Calculated properties

rhombohedral In₂GaAlSb₄ (R3m) was studied in LDA, where its lowest optical-branch frequency at the BZ center (negative for an imaginary mode) equals 29.91 1/cm. Within PET-OMat-S (machine-learned potential), a sheet of WSSe is found to have a lowest optical-branch frequency at the BZ center (negative for an imaginary mode) of 196.2 1/cm. Within PBE, orthorhombic FeSbAs (Pmn2₁) (-1% biaxial strain in the (001) plane) is found to have a lowest optical-branch frequency at the BZ center (negative for an imaginary mode) of 92.93 1/cm. triclinic Hf₃Se₂S₄ (P1̄) was studied in PET-OMAD-S+D3(BJ) (machine-learned potential), where its lowest optical-branch frequency at the BZ center (negative for an imaginary mode) equals 63.34 1/cm.